DFT results

Compound; Space group; Functional; Unit-cell parameter a [Å]; c lattice constant [Å]
trigonal Pt7Cu2; P-31m, no. 162; DFT-r2SCAN; 4.738; 6.747
trigonal Rh2Ga2Ge; P-3m1, no. 164; DFT-r2SCAN; 4.138; 5.222